Calculated properties

Calculations on the reaction Te-O + NH3 → Te-NH2 + H-O of one molecule with one Te-O bond in TeO$_{2}$ (amorphous) (pre-reaction complex at a representative 1.99 Å Te–O bond, attacked Te coordinated by 4 O, leaving O by 2 Te at 123° to that bond) with r2SCAN+rVV10 (remark: a learned potential made the glass; other bonds change too) yield a Te–O distance for the scissile bond (attacked to departing atom) of 2.00 angstrom, a distance between the attacked Te and the N of the molecule of 3.79 angstrom, a distance between the attacking molecule's nitrogen and the transferring hydrogen of 1.02 angstrom and a leaving O–transferred H separation of 3.70 angstrom.